With r2SCAN, we obtain for interstitial Be at the perfect 60° dislocation in Si [Fd-3m] (Burgers vector 1/2⟨110⟩, line along ⟨110⟩, glide plane (111), core structure: glide set, with a 5/7 ring and its core atoms paired along the line, one defect per 15.4 Å of line) (remark: this method missed its lab check) a binding energy to the dislocation (positive if they attract, charge 0) of 1.51 eV.